Computed values

Calculations on Fe on C's site in 4H-SiC [P63mc] (4H polytype, quasi-cubic (k) C site, charge +1, 1 unpaired electron, Fe relaxed off the site, like an interstitial beside a vacancy) with r2SCAN yield a distance r(Fe–Si) to the 2 nearest Si atoms adjacent to Fe or to its site before relaxation of 2.10 Å, a longitudinal force constant between Fe and each of the 2 nearest Si atoms neighboring it or its starting site of 15.3 eV/Å², a Fe–Si distance for the 3rd nearest Si atom among the neighbors of Fe and of its initial site of 2.12 Å, a k<sub>stretch</sub>(Fe–Si) for the 3rd closest Si to Fe among those adjacent to it or to its initial site of 13.0 eV/Å², a d(Fe–C) for the nearest C atom among the neighbours of Fe and of its original site of 2.22 Å and a stretching constant k(Fe–C) for the nearest C among atoms neighboring Fe or its starting site of 3.5 eV/Å².